Simulation summary

When AlHg₂AgS₄ (space group I4̄2m, tetragonal) is calculated with r2SCAN+rVV10, the D_calc is 5.95 g/cm³, the decomposition energy (negative if stable) is 27 meV/atom and the cohesive energy is 3.12 eV/atom.

We ran DFT-r2SCAN on rock salt PbTe (space group Fm3̄m, cubic) and found that its D_calc is 7.96 g/cm³, its decomposition energy (negative if stable) is -297 meV/atom and its cohesive energy is 3.05 eV/atom. Measurements on it find a density of 8.16 g/cm³ (altaite, 293 K) and a cohesive energy of 465 kJ/mol, or 2.41 eV per atom (heats of formation).